DFT results

Boltzmann equation in r²SCAN run on Cs2TlCdGaTe4 (P212121), temperature: 300 finished: κ_l,avg (300 K, phonon BTE, r2SCAN) = 0.19 W/(m K), r2SCAN BTE phonon thermal conductivity κ_ph in the direction of poorest heat conduction at 300 K = 0.16 W/(m K), ratio of largest to smallest principal lattice thermal conductivity at 300 K from the phonon Boltzmann equation at the r²SCAN level = 1.55, average frequency-normalised phonon broadening at 300 K at the r2SCAN level = 6.1 %, relative coherence contribution to the lattice thermal conductivity at 300 K (r2SCAN) = 47 %
r²SCAN+U run on La3MnON4 (I4/mcm) finished: volumetric mass density = 6.87 g/cm³, energy relative to competing phases = 8 meV atom⁻¹
r²SCAN+rVV10 run on Zr2TiS3Cl3 (Pmmn) finished: maximum local magnetic moment = 0.64 μB, μ_0M = 0.00 T, absolute spin polarisation at the Fermi level = 0.00 %, energy by which FM order is favored over the best competing order = -11 meV per magnetic atom
r2SCAN meta-GGA run on Ti2Be2C3 (titanium beryllium carbide) (P-3m1) finished: intrinsic resistivity at 300 K = 16.0 micro-ohm cm